Calculated properties

When As on C's site next to interstitial C in C [Fd-3m] (charge -1, Cs symmetry, local vibrational mode: the 2nd highest of 5 found about its light atoms) is calculated with DFT-r2SCAN (remark: the defect has a further local mode, which wasn't calculated), the isotope shift of the harmonic wavenumber (¹³C in place of ¹²C at the defect's C) is -38.4 cm-1.